Task: estimate the HSE result for Ag2F3 (P4/mmm) (remark: doubtful: it includes the strain energy of another functional's geometry).
Answer: ΔE relative to R-3c 22.55 meV atom⁻¹

Q: What does HSE give for carbon diselenide (P63/mmc) (remark: doubtful: it includes the strain energy of another functional's geometry)?
A: The ΔE relative to R-3c is 1112 meV atom⁻¹.